Calculated properties

added chlorine atom in amorphous W36Si14N50, average over simulation cells; r²SCAN (remark: not checked against measurements; a cell of the glass isn't fully settled; the settled glass's own saddles weren't calculated, which makes the barrier unsure; leaves out a cell with no converged saddle; a learned potential made the glass); ZPE correction to E_perm from Cl2 gas: 0.02 eV; zero-point vibrational correction to Ea for diffusion: 0.00 eV
an extra He atom in amorphous MoN, mean over cells; r²SCAN (remark: not checked against measurements; an unconverged hop may be higher; the chain of hops may not join up in DFT; a lower path may have been missed; a learned potential made the glass); zero-point correction to the activation energy of permeation (from He gas): 0.11 eV; zero-point vibrational correction to Ea for diffusion: 0.02 eV